Calculated properties

crystal, symmetry, theory, reflectance dip wavelength [nm], reflectivity at the dip [%]
Ca₂Pt₂Ag, No. 71, r2SCAN meta-GGA, 690, 43
Sc₂Mg₂InGa, No. 187, r2SCAN meta-GGA, 500, 39
ScCo₂Ga₃, No. 191, r2SCAN meta-GGA, 500, 40
MgZr, No. 164, r2SCAN meta-GGA, 510, 57
Ho3Pd4Ge4, Immm, r2SCAN meta-GGA, 490, 43
Y₃NiGa₃Ge₂, No. 189, r2SCAN meta-GGA, 580, 49
La₂Ni₄InGa, No. 164, r2SCAN meta-GGA, 740, 52
Mg₃SnN, No. 221, r2SCAN meta-GGA, 630, 20
V₄Au₂CN, No. 164, r2SCAN meta-GGA, 720, 57
VZn₆, No. 225, r2SCAN meta-GGA, 530, 41
Ti₃Rh₄Au, No. 123, r2SCAN meta-GGA, 530, 56
Ni₂NbAl, No. 194, r2SCAN meta-GGA, 460, 54
Hf₂VPtN, No. 123, r2SCAN meta-GGA, 550, 47
La₂RhAl₇, No. 115, r2SCAN meta-GGA, 410, 51
CoRh₂Ga₈, No. 12, r2SCAN meta-GGA, 630, 49
MgZr₂Al, No. 123, r2SCAN meta-GGA, 490, 52